formula & symmetry & case & method & remark & result \\
\hline
CMn2 & C2/m, No. 12 & spins up-down-up-down & DFT (PBEsol) & - & volume 9.4 Å³ per atom \\
SrAuSi2 & Cmcm, No. 63 & - & SevenNet-0 (machine-learned potential) & - & formation energy -0.49 eV per atom \\
MnHg3Se4 & P-43m, No. 215 & no spin & WC & - & density of states within about 0.4 eV of the Fermi level 0.621 states/eV per atom \\
Mn4CuAl5 & P4/mmm, No. 123 & - & PBEsol+DMFT & - & calculated band gap 0.00 eV \\
PdSi & F-43m, No. 216 & - & PBEsol+DMFT & - & largest lasting moment of a d shell in the paramagnet 0.015 μB; largest instantaneous moment of a d shell 0.775 μB; mass enhancement of the quasiparticles 1.009 \\
BaCaPd2Si2 & P4mm, No. 99 & - & OFR2 & - & volume 22.9 Å³ per atom \\
CsNiRhCl6 & P-31m, No. 162 & +4.5% shear strain between [11-20] and [1-100] & B1WC & - & largest spin moment on one atom 1.437 μB \\
Co2Zn2SnGe & Amm2, No. 38 & - & DFT (r2SCAN) & - & volume 15.6 Å³ per atom \\
Mg2ScAl & I4/mmm, No. 139 & - & PET-OMat-S (machine-learned potential) & without LO-TO splitting & highest zone-center phonon 281 cm⁻¹ \\
Ag7Cu2 & I4/mmm, No. 139 & - & PET-OMat-S (machine-learned potential) & - & formation energy 0.05 eV per atom \\
SrAl2O4 & P21 & -1.5% biaxial strain in the (100) plane & MACE-MPA-0+D3(BJ) (machine-learned potential) & - & energy relative to the unstrained cell 2.360 meV/atom; mean in-plane stress, positive in tension -1.847 GPa \\
SrZn7O8 & P3m1 & on the lattice of CaZn7O8 & DFT (PBEsol) & - & hole mass (harmonic mean over directions) 0.611 m_e \\
Mn3HgS4 & Pmm2, No. 25 & - & SCAN & not the ground state; doubtful: it includes the strain energy of another functional's geometry & formation energy -0.80 eV per atom \\
Fe2P2N3Br3 & P1, No. 1 & - & DFT (PBEsol) & - & calculated band gap 0.00 eV \\
Y4Al5Zn & Amm2, No. 38 & -0.5% uniaxial strain along [100] & DFT (r2SCAN) & - & lattice constant a 4.451 Å; lattice constant b 3.683 Å; lattice constant c 27.18 Å; density 4.144 g/cm³; mean distance to the nearest neighbour 2.796 Å; shortest distance from Al to its first shell of neighbours 2.535 Å \\
CoPd4 & I4/mmm, No. 139 & spins up-up-down & BEEF-vdW & - & magnetic moment 0.24 μB per atom \\
Ti2W10Al3Cu & Fmm2 & +1.5% biaxial strain in the (001) plane & PBEsol+DMFT & - & largest lasting moment of a d shell in the paramagnet 0.127 μB; largest instantaneous moment of a d shell 1.595 μB; mass enhancement of the quasiparticles 1.028 \\
C18H14N2S4 & P2_1/c, No. 14 & -1% biaxial strain in the (100) plane & r2SCAN+D3(BJ) & doubtful: the result may have an error that comes from the set-up or the analysis & electron effective mass 2.21 electron masses \\
C14 TiCr2 & P63/mmc & -1% biaxial strain in the (0001) plane & DFT (PBEsol) & - & density of states within about 0.4 eV of the Fermi level 0.768 states/eV per atom; energy relative to the unstrained cell 2.763 meV/atom; mean in-plane stress, positive in tension -3.347 GPa \\
GdSb2O4Cl & P4/mmm, No. 123 & - & DFT (r2SCAN) & without LO-TO splitting & highest zone-center phonon 556 cm⁻¹ \\
HfNbS4 & P-3m1, No. 164 & +2.4% uniaxial strain along [1-100], other dimensions held & r2SCAN+rVV10 & - & mean distance to the nearest neighbour 2.514 Å; shortest distance from Hf to its first shell of neighbours 2.520 Å; longest distance from Hf to its first shell of neighbours 2.537 Å \\
B20 RhSn & - & at 3 GPa & PBEsol+DMFT & - & largest lasting moment of a d shell in the paramagnet 0.038 μB; largest instantaneous moment of a d shell 1.139 μB; mass enhancement of the quasiparticles 1.093 \\
RbLiMoO4 & P31c, No. 159 & -0.5% biaxial strain in the (0001) plane & hybrid DFT (HSE06) & - & volume 18.3 Å³ per atom \\
ordered Zn0.5Cd0.5Te & P-4m2, No. 115 & - & DFT (PBEsol) & - & elastic constant C13 38.23 GPa; elastic constant C33 62.03 GPa; elastic constant C44 23.93 GPa; Poisson's ratio (Hill average) 0.326; longitudinal speed of sound in a polycrystal 3.468 km/s; transverse speed of sound in a polycrystal 1.763 km/s \\